Computed values

formula; space group; case; functional; onset of strong absorption (10 per μm) [eV]; reflectance at 589 nm [%]; refractive index at 589 nm; extinction coefficient at 589 nm; refractive index at 193 nm; extinction coefficient at 193 nm
Be8CoIrAl2; P-4m2, No. 115; at 6 GPa; sX-LDA; 1.047; 48.23; 4.628; 2.020; 2.083; 2.559